crystal	space group	case	theory	remark	log10 of the iodine solubility (atoms per host atom) at 100 °C	log10 of the iodine solubility (atoms per host atom) at 400 °C	log10 of the iodine solubility (atoms per host atom) at 800 °C
Ni3Al	Pm-3m	interstitial iodine, I takes a site of Al and pushes that atom out, under 1 bar each of HI and H2, if no compound forms	PBEsol on rescaled r2SCAN geometries	not checked against measurements; run without spin, though r2SCAN would give the crystal moments; the lowest interstitial has a host atom off its site, which may take a high barrier to reach; in the undisturbed crystal it would dissolve less, bind to vacancies much more strongly and perhaps move faster; the small cell strains the interstitial, raising its energy	-84.1	-48.4	-31.7